Calculated properties

Within r2SCAN+rVV10, the band of the umbrella of CH3 bonded to C (mixed with the wag of CH2 bonded to C and N; 2 modes per cell) at the reacting site after the step O-H* + SiMe3(NEt2) → O-SiMe2(NEt2)* + CH4 on α-cristobalite SiO2(101) with 4.9 single silanols per nm² (1.6 nm² cell) (remark: such values missed their lab check in r2SCAN+rVV10; the product may have lower forms) is found to have an intensity-weighted centroid of the harmonic frequencies of 1395 1/cm.

Within rev-vdW-DF2, the band of the Si-F stretch of F bonded to Si (the higher in wavenumber of 2 such; one mode per cell) on amorphous Si3N4 with 4.3 F and 4.3 NH per nm² (1.2 nm² cell) (remark: such values missed their lab check in r2SCAN+rVV10; one small patch, and a learned potential made the glass) is found to have a harmonic frequency of 897 1/cm.

Within r2SCAN+rVV10, the band of the Hf-O stretch of O bonded to two Hf (mixed with the antisymmetric Hf-O stretch of O bonded to three Hf; skeletal bend at Hf bonded to Cl and four O; one mode per cell) at the reacting site after the step O-H* + (O)2HfCl2* → (O)3HfCl* + HCl (earlier: HfCl4 binds at O-H and loses Cl as HCl, then the grafted group loses Cl as HCl to another O-H; one surface proton had also moved) on hydroxylated (001) surface of monoclinic HfO2 with 7.6 bridging OH groups per nm² (1.1 nm² surface cell) (remark: such values missed their lab check in r2SCAN+rVV10; the product may have lower forms; less sure, as it couples to atoms that were held) is found to have a harmonic frequency of 553 1/cm.

The band of the symmetric Rh-C stretch of CH3 bonded to two Rh (one mode per cell) at the reacting site after the step AlMe3 → AlMe2* + Me* on bare Rh(111) surface (1.0 nm² surface cell) was studied in r2SCAN+rVV10 (remark: such values missed their lab check in r2SCAN+rVV10; the product may have lower forms), where its harmonic frequency equals 449 1/cm and its harmonic wavenumber ν̃ of the deuterated analogue (D instead of H) equals 424 1/cm.